Task: estimate the PBEsol result for tetragonal intermetallic NbNi₂Zn₃ (P4/mmm, tetragonal).
Answer: V/N 12.8 A^3/atom

Task: estimate the LDA result for orthorhombic BCu₂GaSe₄ (Ama2, orthorhombic).
Answer: theoretical band gap Eg 0.00 eV